Simulation summary

one W adatom on the Cu(100) surface biaxially compressed by 1.5% / RPBE (remark: not checked against measurements; functionals disagree on its spin) / adatom migration barrier for hopping in the most favorable direction 0.635 eV / Ea for exchange with a surface atom 0.658 eV
one Cu atom adsorbed on two Au monolayers grown pseudomorphically on Ru(0001) / r²SCAN+rVV10 (remark: not checked against measurements; the added element's arrangement is assumed) / adatom migration barrier for hopping in the most favorable direction 0.090 eV
isolated Au adatom on one pseudomorphic Au layer grown on W(110) / r²SCAN+rVV10 (remark: not checked against measurements; the added element's arrangement is assumed) / adatom migration barrier for hopping in the most favorable direction 0.300 eV / Ea for exchange with a surface atom 0.733 eV
F/Mo(110) (single adatom) / RPBE (remark: the same calculation in r2SCAN+rVV10 missed its lab check on barriers) / adatom migration barrier for hopping in the most favorable direction 0.006 eV / ΔE_hop, second easiest direction 0.276 eV